Simulation summary

GaS, 2D sheet
functional: PBEsol
lowest optical phonon frequency at Γ (imaginary shown as negative): 75.04 cm^-1

WTi in Cmmm, +3.6% shear strain between [010] and [100]
functional: PET-MAD-S 1.6 (machine-learned potential)
lowest optical phonon frequency at Γ (imaginary shown as negative): 142.7 cm^-1

HfCoGe2Si2 in R3m
functional: MACE-MPA-0 (machine-learned potential)
lowest optical phonon frequency at Γ (imaginary shown as negative): 90.38 cm^-1

ZrCe2O6 in I4/mmm
functional: PBE
lowest optical phonon frequency at Γ (imaginary shown as negative): 28.42 cm^-1
ε_∞ (isotropic average): 7.296
direction-averaged n(0): 2.701

AgSbSSe in R3m
functional: LDA
lowest optical phonon frequency at Γ (imaginary shown as negative): 31.34 cm^-1

BPS4 in I222
functional: PBEsol+D3(BJ)
remark: doubtful: it relaxed to a cell whose proportions differ from the given one's by over 8%
lowest optical phonon frequency at Γ (imaginary shown as negative): 98.82 cm^-1

ZnCdSeTe in P3m1
functional: PET-MAD-S 1.6 (machine-learned potential)
lowest optical phonon frequency at Γ (imaginary shown as negative): 38.07 cm^-1

HfAl in P-6m2
functional: r2SCAN
lowest optical phonon frequency at Γ (imaginary shown as negative): 159.3 cm^-1

ordered HgS0.5Se0.5 in P3m1, +1.2% biaxial strain in the (0001) plane
functional: PBEsol
lowest optical phonon frequency at Γ (imaginary shown as negative): 22.76 cm^-1

Ta2ScLaO8 in Cm
functional: MACE-MPA-0+D3(BJ) (machine-learned potential)
lowest optical phonon frequency at Γ (imaginary shown as negative): 66.04 cm^-1

TiSe2, 2D sheet
functional: PW91
lowest optical phonon frequency at Γ (imaginary shown as negative): 105.5 cm^-1

4H-Ge, +2% biaxial strain in the (0001) plane, other dimensions held
functional: PET-OMAD-S (machine-learned potential)
lowest optical phonon frequency at Γ (imaginary shown as negative): 49.70 cm^-1